First-principles data

Compound & Space group & Case & Functional & Remark & Result \\
\hline
cristobalite-like GeSe₂ & I-42d, No. 122 & Taᵢ center & r2SCAN+rVV10 & this charge state isn't settled & Bader charge of the Ta atom in charge state +1 1.65 e \\
ScAl₇N₈ & Cm, No. 8 & Taᵢ center, alloy with ordered site occupancies & r²SCAN & this charge state isn't settled & Bader charge of the Ta atom in charge state +1 0.84 e \\
Al2SbAs & P-4m2 & interstitial Ta, an ordered alloy & r2SCAN+rVV10 & - & Bader charge of the Ta atom in charge state +2 0.64 e; Bader charge of the Ta atom in charge state +1 0.29 e; Bader charge of the Ta atom in charge state 0 0.07 e \\
Mg₃CdTe₄ & P-43m, No. 215 & Taᵢ center, alloy with ordered site occupancies & r2SCAN+rVV10 & - & Bader charge of the Ta atom in charge state +3 1.15 e; Bader charge of the Ta atom in charge state +2 0.87 e; Bader charge of the Ta atom in charge state +1 0.81 e \\